Calculations on a neutral Cu vacancy (5-fold site) in Sr2AgCu3P4 (space group P-4m2) (30-atom cell, from the pure elements) with PBEsol yield a ΔE<sub>f</sub> of 1.16 eV.